## C-site Si near the boundary between SiO₂ and polar-face 4H-SiC, 3.0 Å inside 4H-SiC from interface 2, where its C face (0001̄) meets SiO₂, site bonded to 4 Si
HSE06 results
remark: one site in one model; this method missed its lab check
E_opt(+1 → 0) above E_V of 4H-SiC: 0.72 eV
E_rel (q: +1 → 0, after the vertical transition): 0.39 eV
E_opt(0 → +1) above E_V of 4H-SiC: 0.03 eV
E_rel (q: 0 → +1, after the vertical transition): 0.29 eV
offset ΔQ of the potential energy minima in the configuration coordinate diagram, +1/0: 0.9 amu^½ Å